{"formula": "InGaSe2", "sg": "Imm2", "case": "sheet, 1 layer", "xc": "rev-vdW-DF2", "computed minimum vertical band gap [eV]": 1.702}